Simulation summary

[PBEsol] Y2CH2 in I-4m2: volume = 21.0 A^3/atom
[r2SCAN] Zr5SiSn3 in P63/mcm: volume = 21.3 A^3/atom